Calculations on Zn on Si's site in β-Si3N4 (P63/m) (neutral, 2 unpaired electrons, 1e20 defects/cm³, averaged over directions) with PBEsol (partly with r2SCAN force constants) + T-matrix and Boltzmann transport (remark: the same calculation in r2SCAN missed its lab check; leaves out scattering by the defect's spin or reorientation; may not be converged in the phonon mesh; this method makes the pure crystal's conductivity far too high; the force constants are rough; sensitive to a small gap between the defect's levels) yield a lattice thermal conductivity at room temperature with a boundary scattering length of 20 nm of 14.3 W/m·K, a lattice thermal conductivity at room temperature with a boundary scattering length of 100 nm of 23.4 W/m·K and a lattice thermal conductivity at room temperature with a boundary scattering length of 1000 nm of 35.2 W/m·K.
Calculations on a Pb dopant on an In site in cubic indium(III) oxide (1 × 10²⁰ cm⁻³ defects in the +1 charge state on C2 indium sites, excluding phonon scattering by free carriers) with PBEsol (partly with r2SCAN force constants) + T-matrix and Boltzmann transport (remark: the same calculation in r2SCAN missed its lab check on dopants that give free carriers; the defect's scattering is probably a little low) yield a phonon thermal conductivity at room temperature with defect-induced force-constant changes but no mass difference of 12.6 W/m·K.